Task: estimate the drift-diffusion with HSE06 capture coefficients and PBE+U band edges corrected to HSE06 result for a film of Ga₂₁In₁₅N₃₆ with mercury impurities (thickness = 800 nm, host doping = 4 × 10¹⁷/cm³).
Answer: Voc 1.49 V